Simulation summary

compound	symmetry	system	functional	remark	result
β-silicon nitride	P6_3/m, No. 176	(Hf_Si + Hf_Si) complex, lowest-energy structure taken separately for each charge	r2SCAN meta-GGA	the supercell may bias an open shell's anisotropy; not checked against measurements	slope of the formation energy with tensile biaxial strain in the (001) plane (charge -1, Fermi level at the valence band top) -465 meV/%; slope of the formation energy with tensile strain under uniaxial stress along [100] (charge -1, Fermi level at the valence band top, minimum over orientations) -173 meV/%; slope of the formation energy with tensile strain under uniaxial stress along [100] (charge -1, Fermi level at the valence band top, maximum over orientations) -58 meV/%
alpha-quartz silica	P3_221, No. 154	(Na_i + Sn_Si) complex, lowest-energy structure taken separately for each charge	DD-r2SCAN	not checked against measurements	transition level above valence band (+1/0) 6.69 eV
4H-silicon carbide	-	(V_Si + Sc_Si) complex, one Si(h) and one Si(k) site, total magnetic moment 2 μB in charge state -1 and 3 μB in charge state -2, metastable configuration for charge -1	r2SCAN meta-GGA	the same atoms are lower as another defect; may be a broken-symmetry spin state; the spin is unsure; the pair isn't bound at some charges	mass-weighted displacement ΔQ between the charge states (-1/-2) 0.65 amu^½ Å; largest displacement of an atom between the charge states (-1/-2) 0.10 Å
hexagonal TaB2 (tantalum diboride)	P6/mmm, No. 191	V_Ta–C complex, C in a 3B shell, host B pushed off the lattice, vacancy formation included, source CH4, product H2, removed Ta as the pure element	r2SCAN meta-GGA	not checked against measurements; the real crystal is probably full of vacancies, unlike this ideal one	solution energy (without zero-point energy) 6.07 eV; solution energy (with zero-point energy) 5.54 eV
SiHCl3 adsorbed on Co/Si-terminated CoSi(100) precovered with 1.9 (Cp) per nm²	-	1.56 nm² cell	rev-vdW-DF2	-	shortest bond from adsorbate Cl to surface Co 2.43 Å; longest Cl-Si bond length within the adsorbate 2.09 Å; Si-H bond length within the adsorbate 1.48 Å
orthorhombic HfO2 (hafnium oxide)	Pca2_1, No. 29	(H_i + F_O) complex, charge -1, spin 1/2, on the O site with 3 Hf at a mean 2.10 Å, about C1 symmetry, nucleus: O with 3 Hf at 2.04 to 2.14 Å and 1 H at 2.31 Å, 2.14 Å from the atom with the most spin	HSE06 hybrid DFT	this charge is never the stable one; the electron may be partly the host's own	principal ¹⁷O hyperfine value (smallest in size) -9.10 MHz; principal ¹⁷O hyperfine value (middle in size) -9.67 MHz; principal ¹⁷O hyperfine value (largest in size) -26.2 MHz; core-polarization part of the isotropic ¹⁷O hyperfine coupling 3.41 MHz
bare MgO(100) surface	-	reaction AlMe3 → AlMe2* + Me* (dissociative adsorption), 1.41 nm² supercell	transition-state theory on r2SCAN+rVV10	this method missed its lab check on barriers	log10 of the rate constant of crossing the barrier in s⁻¹ (from the adsorbed state, 100 °C) -15.2; log10 of the rate constant of crossing the barrier in s⁻¹ (from the adsorbed state, 200 °C) -9.1; log10 of the rate constant of crossing the barrier in s⁻¹ (from the adsorbed state, 300 °C) -5.2; log10 of the rate constant of crossing the barrier in s⁻¹ (from the adsorbed state, 400 °C) -2.4
C_Si at the coincidence-site-lattice interface between Si-terminated NiSi2(111) and N-terminated TiN(111)	-	substitutional solute on the Si sublattice at 1.9 Å from the interfacial plane, 0.88 nm² per solute, 7:12 supercell matching, rotation 10.9°, in-plane strain in TiN of -2.8% and -2.8%	r2SCAN meta-GGA	not checked against measurements; an idealized interface, with no sites tried inside the TiN	segregation energy from its most stable form, off the lattice sites beside an empty Si site, in bulk NiSi2 (negative if bound) -1.37 eV